Crystal & System & Theory & Remark & Activation free energy at 80 °C (largest rise from the reactants or any earlier minimum) [kJ/mol] & log10 of the Eyring rate constant per bond (s⁻¹) in pure water at 80 °C & Activation free energy at 160 °C (largest rise from the reactants or any earlier minimum) [kJ/mol] & log10 of the Eyring rate constant per bond (s⁻¹) in pure water at 160 °C \\
\hline
the aqueous cleavage of the Si-O bond of Si(NHSiH3)2(OH)-OSiH3 (a cluster model of silicon oxynitride) by water & 3 further explicit waters, in pure water, associative path & ωB97M-V/SMD//B3LYP-D4 & this method missed its lab check; the change with temperature is unreliable & 98.9 & -1.8 & 116.0 & -1.0 \\